Within PBEsol on HSE06 geometries, a gold substitutional on hafnium (Au_Hf) in monoclinic HfO2 (charge -2, spin 1/2, about C1 symmetry, nucleus: Hf with 7 O at 1.99 to 2.27 Å, 3.66 Å from the atom with the most spin) (remark: hardly checked against measurements for such a metal; the isotropic part lacks core polarization) is found to have a Hf-177 isotropic HFCC of 10.9 MHz and a dipolar ¹⁷⁷Hf hyperfine coupling constant T (A∥ = a_iso + 2T) of 0.85 MHz.
An O atom (bonded to 1 Ga and 3 Zn; 3.50 Å from the defect) at an O vacancy holding two H (charge +2; as one H on metal and a hydroxyl; the missing O was bonded to 2 Ga and 2 Zn; nearest metals Ga at 1.8 Å, Zn at 2.6 Å, Zn at 2.9 Å, Ga at 3.0 Å and Zn at 3.1 Å) in amorphous Ga-Zn oxide (Ga:Zn = 1:1) was studied in LAK on r²SCAN geometries (remark: such values missed their lab check; a learned potential made the glass), where its ¹⁷O quadrupolar coupling constant C_Q equals 1.98 MHz.
Within rev-vdW-DF2, cyclo[CH2CH2CH2CHCH]* on Al/Co-terminated CoAl(110) is found to have a ΔZPVE on adsorption of -0.03 eV, a total net Bader charge summed over the adsorbate atoms of -0.58 e, a ΔΦ_ads at an area of 0.91 nm² per adsorbate of -0.84 eV and a highest harmonic wavenumber of the adsorbate of 2996 1/cm.
the splitting of surface-bound SiOC(CH3)(CHC(CH3)(O)) into surface-bound acac and one Si adatom on the (111) face of Cu (acac: acetylacetonate) was studied in rev-vdW-DF2 (remark: not checked against measurements), where its reaction energy at infinite separation of the adsorbed species equals 0.58 eV.
Within PBE0-D3(BJ)/SMD//B3LYP-D4 with no outer waters, the aqueous conversion of [La(HO2)(H2O)7]²⁺ (distorted capped square antiprismatic, singlet, ligand bound by 1 O and 1 OH, protonated at coordinated O) to [La(HO2)(H2O)5]²⁺ (capped trigonal prismatic, singlet, ligand bound by 1 O and 1 OH, protonated at coordinated O) (balanced by liquid water; ligand, in any protonation state: peroxide) (remark: not checked against measurements) is found to have a standard Gibbs energy change (ΔG°, 25 °C) of 0.3 kJ/mol.
the gas-phase reaction La(nacnac)3 → La(nacnac)2 + nacnac (nacnac: N,N'-dimethyl-2,4-pentanediiminato) was studied in PBE0-D3(BJ) (remark: not checked against measurements; the functionals disagree widely), where its bond dissociation enthalpy at 298 K equals 413.6 kJ/mol and its reaction entropy change at 298 K, 1 bar equals 220 J/(mol K).
Within PBE0-D3(BJ), the gas-phase reaction Al(CH3CH(CH2)CH3)2(EtCp) → Al(EtCp) + CH3CH(CH3)CH2CH2CH(CH3)CH3 (remark: not checked against measurements) is found to have a ΔH_r(T = 298 K) of 37.1 kJ/mol and a ΔS at 298 K and 1 bar of 173 J/(mol K).
Within r²SCAN on r²SCAN+rVV10 geometries, an O atom (bonded to O and Si of the surface) of reacted atomic O (turned into HO2 (with OH from the slab, on Si)) on OH-covered 4H-SiC (0001) face (one OH per topmost silicon atom) (θ = 1.02 nm⁻²) (remark: an idealized termination; other products may be lower; less sure, as electrons probably drifted into a level that the hole pulls down) is found to have a Bader charge of O with the core hole (hole charge included) of -0.46 e and an adsorbate Bader electron gain in the core-hole state (overstates charge transfer) of 0.63.